We ran SevenNet-l3i5 (machine-learned potential) on a neutral Al-on-Co antisite in RuCoAl2 (P4/mmm) (32-atom cell, from the pure elements) and found that its defect formation energy is 0.94 eV. When a (11-20)-oriented film of KBiS2 (around 10 angstroms thick, outermost potassium swapped out for silver) is calculated with WC, the ionization energy is 5.28 eV.